Calculated properties

Task: estimate the PET-OMAD-S (machine-learned potential) result for rhombohedral MgBe2Zn2S5 (R3m) (remark: without LO-TO splitting).
Answer: highest phonon wavenumber at q = 0 (without LO–TO splitting) 606 cm-1

Task: estimate the SevenNet-0 (machine-learned potential) result for rhombohedral In3Al2P3Sb2 (R3m) (+2.25% shear strain between [11-20] and [0001]) (remark: without LO-TO splitting).
Answer: highest phonon wavenumber at q = 0 (without LO–TO splitting) 399 cm-1

Task: estimate the DFT (r2SCAN) result for tetragonal Cd3HgTl4Cl4 (I-42m) (+1.2% biaxial strain in the (001) plane) (remark: without LO-TO splitting).
Answer: highest phonon wavenumber at q = 0 (without LO–TO splitting) 111 cm-1

Q: What does PET-OMat-S (machine-learned potential) give for hexagonal WCo5 (P-62m) (on the lattice of CuCo5) (remark: without LO-TO splitting)?
A: The highest phonon wavenumber at q = 0 (without LO–TO splitting) is 295 cm-1.

Task: estimate the DFT (r2SCAN) result for rhombohedral BaMg2As2O8 (R-3) (remark: without LO-TO splitting).
Answer: highest phonon wavenumber at q = 0 (without LO–TO splitting) 909 cm-1

Task: estimate the DFT-PBEsol result for Li2InAlSe4 (I-4) (remark: without LO-TO splitting).
Answer: highest phonon wavenumber at q = 0 (without LO–TO splitting) 361 cm-1

Q: What does DFT-PBEsol give for tetragonal InB4PSb4 (I-4) (remark: without LO-TO splitting)?
A: The highest phonon wavenumber at q = 0 (without LO–TO splitting) is 644 cm-1.

Q: What does MACE-MPA-0 (machine-learned potential) give for cubic W (tungsten) (Pm-3n) (+0.5% uniaxial strain along [110]) (remark: without LO-TO splitting)?
A: The highest phonon wavenumber at q = 0 (without LO–TO splitting) is 185 cm-1.

Task: estimate the PET-OMAD-S (machine-learned potential) result for tetragonal LaCoBN (P4/nmm) (remark: without LO-TO splitting).
Answer: highest phonon wavenumber at q = 0 (without LO–TO splitting) 950 cm-1

Task: estimate the hybrid DFT (HSE06) result for monoclinic KRbIn2As2O (Cm) (remark: without LO-TO splitting).
Answer: highest phonon wavenumber at q = 0 (without LO–TO splitting) 591 cm-1

Task: estimate the DFT-PBEsol result for cubic HfCu4Ga (F-43m) (remark: without LO-TO splitting).
Answer: highest phonon wavenumber at q = 0 (without LO–TO splitting) 353 cm-1

Q: What does DFT-PBEsol give for orthorhombic MnWB4 (Immm) (remark: without LO-TO splitting)?
A: The highest phonon wavenumber at q = 0 (without LO–TO splitting) is 872 cm-1.

Task: estimate the DFT-PBEsol result for trigonal Hf3VC2Si2 (P3m1) (remark: without LO-TO splitting).
Answer: highest phonon wavenumber at q = 0 (without LO–TO splitting) 615 cm-1

Task: estimate the MACE-MPA-0 (machine-learned potential) result for hexagonal Zr2Au2GaAl (P-6m2) (remark: without LO-TO splitting).
Answer: highest phonon wavenumber at q = 0 (without LO–TO splitting) 305 cm-1

Task: estimate the PET-OMat-S (machine-learned potential) result for rhombohedral KLaS2 (potassium lanthanum sulfide) (R-3m) (remark: without LO-TO splitting).
Answer: highest phonon wavenumber at q = 0 (without LO–TO splitting) 233 cm-1

Task: estimate the DFT (r2SCAN) result for orthorhombic BaCu2O3 (Cmmm) (remark: without LO-TO splitting).
Answer: highest phonon wavenumber at q = 0 (without LO–TO splitting) 603 cm-1